formula & space group & case & theory & work function [eV] \\
\hline
C2 Hf2 N1 Zr1 & #164 & (10$\bar{1}$0) slab, t$_{film}$ = 5.6 Å & r2SCAN & 4.35 \\
Ag3In & Pmmn & (100) surface, 4.7 Å film & LDA & 4.54 \\